Calculated properties

Task: estimate the DFT (r2SCAN) result for Ca3Au9Zn2 (space group Immm).
Answer: mean atoms-in-molecules (AIM) charge on Ca 1.49 e, mean atoms-in-molecules (AIM) charge on Au -0.61 e and mean atoms-in-molecules (AIM) charge on Zn 0.51 e

Task: estimate the DFT (r2SCAN) result for SrAuGa (space group P-6m2, No. 187).
Answer: mean atoms-in-molecules (AIM) charge on Sr 1.41 e, mean atoms-in-molecules (AIM) charge on Au -1.23 e and mean atoms-in-molecules (AIM) charge on Ga -0.18 e

Task: estimate the DFT (r2SCAN) result for MnFe6Co2 (space group C2/m, No. 12).
Answer: mean atoms-in-molecules (AIM) charge on Mn 0.32 e, mean atoms-in-molecules (AIM) charge on Fe 0.04 e and mean atoms-in-molecules (AIM) charge on Co -0.28 e

Task: estimate the DFT (r2SCAN) result for CdSeO4·H2O (space group P21/c, No. 14).
Answer: mean atoms-in-molecules (AIM) charge on Cd 1.45 e, mean atoms-in-molecules (AIM) charge on H 0.65 e, mean atoms-in-molecules (AIM) charge on Se 2.97 e and mean atoms-in-molecules (AIM) charge on O -1.14 e